r²SCAN predicts that TaGaP in #129 (on the lattice of TaSiP) has an average nearest-neighbor distance of 2.518 Å and a mean bond length between the Ga site and its 8 nearest neighbours of 2.584 Å.